ErBiO3 (Ibca), (001) face, against: water by band alignment in G0W0 (on r2SCAN's bands) (remark: about 0.9 eV less on a face of like energy; a learned potential puts a cut that couldn't be used 0.12 J/m² lower) -> G0W0 driving force for photocatalytic hydrogen evolution at pH 7 2.89 eV